Formula & Space group & System & Theory & Quadrupole coupling eQVzz/h of ¹³⁷Ba [MHz] & Net spin on the atom (in its Voronoi cell) [electrons] \\
\hline
monoclinic HfO$_2$ & P2$_1$/c, #14 & barium–vacancy complex (BaHf–VO), charge -1, spin 1/2, on the O site with 3 Hf at a mean 2.08 Å, about C1 symmetry, nucleus: Ba with 8 O at 2.38 to 3.37 Å, part of the defect, 3.54 Å from the atom with the most spin & DD-PBE0 on HSE06 geometries & -122 & 0.168 \\